Calculated properties

We ran HSE06 on r²SCAN geometries on an O atom (bonded to 3 In and 1 Ga; 3.41 Å from the defect) at interstitial H (charge -1; as H on metal; nearest metals In at 1.8 Å, In at 1.9 Å, Zn at 2.7 Å, Zn at 3.0 Å and In at 3.2 Å) in amorphous mixed oxide of indium, gallium and zinc in the atomic proportions 2:1:1 (remark: such values missed their lab check; a learned potential made the glass; usually not the lowest form at this charge) and found that its electric quadrupole coupling constant C_Q of the O-17 nucleus is 2.00 MHz.
We ran ωB97M-V//r²SCAN+rVV10 on the reaction O-Ta(NMe2)4* + O3 → O-Ta(NMe2)3(NMeCH2-OOOH)* (oxidant's insertion; following O-H* + Ta(NMe2)5 → O-Ta(NMe2)4* + HNMe2; the grafted Ta is bonded to one O of the surface) on alpha-cristobalite SiO2 (101) surface, single silanol coverage 4.9 /nm² (periodic surface cell, 1.63 nm²) (remark: not checked against measurements; a higher saddle may lie on the way; a spin crossing wasn't calculated; one determinant describes ozone poorly) and found that its ΔE‡ measured from the infinitely separated reactants is -0.70 eV and its reverse barrier from an intermediate is 2.21 eV.
When the dissociation of adsorbed BH3 into adsorbed BH2 and H on N(CH3)2-precovered Mo(321) (3.6 N(CH3)2 per nm²) (cell cross-section 1.11 nm^2) is calculated with harmonic transition-state theory on rev-vdW-DF2 (remark: this method missed its lab check on clean surfaces' barriers; the layer rearranges into a higher form than its reference, and a lower one may exist), the log10 of the reverse reaction rate per site in s⁻¹ at unit coverages and 300 °C is 8.0.
We ran LAK ΔSCF on r²SCAN geometries on an O atom (neighbours Ga at 1.84 Å (which has 4 O), Ga at 1.93 Å (5 O), Zn at 1.97 Å (4 O)) in amorphous Ga-Zn oxide (Ga:Zn = 5:1) (defect-free, quenched sample 4) (remark: not checked against measurements; a learned potential made the glass) and found that its EB(O 1s) − ⟨EB(O 1s, defect-free film)⟩ is -0.31 eV.
When an ordered monolayer of the carboxylic acid C12H24O2 (R-COOH → RCOO* + H*, R = undecyl, H* on a surface anion) on clean rutile TiO2 (110) surface is calculated with BEEF-vdW on rev-vdW-DF2 geometries (remark: this kind of calculation missed its lab check; sensitive to the slab's thickness; at one density or more, not every molecule is bonded to the surface; at one density or more, protons moved, so the layer isn't quite the equation's product), the coverage Γ of lowest E per molecule (tested at 2.61, 3.49 and 5.23) is 3.49 molecules/nm².
We ran PBE0-D3(BJ) on a saddle from the learned potential OrbMol-v2 on the gas-phase protolysis NbI5 + HN(CH3)2 → Nb(N(CH3)2)I4 + HI (remark: not checked against measurements; DFT didn't confirm this saddle) and found that its zero-point-exclusive TS energy relative to the reactants at infinite separation (S = 0 path, elementary step 1 of 2) is 1.6 kJ/mol.
We ran ωB97M-V/SMD//B3LYP-D4 on the aqueous cleavage of the Si-Ge bond of Si(OH)3-Ge(SiH3)3 (a cluster model of SiGe) by OH⁻ (3 further explicit waters, etchant at 1 mol/L, associative path) (remark: this method missed its lab check; the change with temperature is unreliable; ωB97M-V's barriers for Ge and SiGe are far above those from measured etch rates) and found that its ΔG‡(80 °C, largest rise from reactants or any earlier minimum) is 57.1 kJ/mol and its decadic logarithm of the Eyring–Polanyi rate per bond in s⁻¹ at 80 °C with etchant at 1 mol dm⁻³ is 4.4.
We ran r²SCAN on an added Y atom in a-Ti38B25N37 (geometry-optimized from the largest cavities, site average) (remark: a learned potential made the glass) and found that its Bader charge of Y at the saddle point of the lowest-barrier hop is 1.88 e, its V_Bader(Y) at the lowest-barrier saddle point is 13.4 Å^3, its local moment on the Y atom at the top of the lowest migration barrier is 0 μB and its d_min(Y–X), X = any atom, at the lowest-energy-barrier saddle point is 2.20 Å.